Computed values

stannite Cu2ZnGeSe4, Si_Se, sublattice concentration 1/16 by r2SCAN (remark: doubtful: the k-mesh, or the interpolation on it, may be too coarse) → average bond length at the dopant site (4 nearest neighbors) 2.339 Å
Ca2NiWO6 (P21/c), (010) surface, 8.3 Å film by vdW-DF-cx → conduction band minimum below the vacuum level 4.68 eV